Simulation summary

Calculations on ilmenite-type magnesium metagermanate (space group R-3) with r2SCAN+U, scaled to measurement yield an energy of Mn²⁺'s emission from r2SCAN+U of 1.80 eV. With r2SCAN+U, scaled to measurement, we obtain for rhombohedral Ca₃Ta₄O₁₂F₂ (space group R-3m) an energy of Mn²⁺'s emission from r2SCAN+U of 1.92 eV.